First-principles data

r²SCAN run on silver magnesium gallium telluride AgMg2GaTe4 in No. 121, Ag 3d core electrons, reference: silver, in space group 225 finished: binding energy from the valence band top = 367.46 eV, binding energy shift = -0.84 eV, initial state part of the shift = -1.65 eV, screening part of the shift = 0.80 eV
r²SCAN run on Mg2In2Se5 in P-3m1, Mg 2p core level, reference: magnesium, in space group 194 finished: binding energy from the valence band top = 49.79 eV, binding energy shift = 0.29 eV, initial state part of the shift = -0.94 eV, screening part of the shift = 1.23 eV
HSE06 run on mercury cadmium telluride HgCdTe2 in No. 115, Te 3d5/2 core electrons finished: binding energy from the valence band top = 569.00 eV
r²SCAN run on copper magnesium oxide Cu2MgO4 in No. 88, O 1s core electrons, reference: IrO2, in space group 136 finished: binding energy from the valence band top = 527.89 eV, binding energy shift = -2.11 eV, initial state part of the shift = -2.52 eV, screening part of the shift = 0.42 eV
HSE06 run on hexagonal BN, B 1s core electrons finished: binding energy from the valence band top = 187.64 eV
r²SCAN run on β-Si3N4, N 1s core electrons, reference: TiN, in space group 225 finished: binding energy from the valence band top = 396.43 eV, binding energy shift = -0.74 eV, initial state part of the shift = -2.65 eV, screening part of the shift = 1.91 eV
HSE06 run on barium tin oxide Ba2Sn3O8 in No. 12, Ba 3d5/2 core electrons finished: binding energy from the valence band top = 772.90 eV
HSE06 run on high-pressure clinoenstatite (MgSiO3), Si 2p3/2 core electrons finished: binding energy from the valence band top = 99.05 eV
r²SCAN run on orthorhombic InAgS2, Ag 3d core electrons, reference: silver, in space group 225 finished: binding energy from the valence band top = 367.12 eV, binding energy shift = -1.18 eV, initial state part of the shift = -2.15 eV, screening part of the shift = 0.97 eV
r²SCAN run on Cd2MgSe2S in No. 36, Mg 2p core electrons, reference: magnesium, in space group 194 finished: binding energy from the valence band top = 49.28 eV, binding energy shift = -0.22 eV, initial state part of the shift = -1.56 eV, screening part of the shift = 1.35 eV
HSE06 run on gallium aluminum oxide Ga3AlO6 in No. 2, Al 2p3/2 core electrons finished: binding energy from the valence band top = 71.07 eV
HSE06 run on strontium platinum iridium oxide Sr2PtIrO6 in No. 12, Ir 4f7/2 core electrons finished: binding energy from the valence band top = 61.60 eV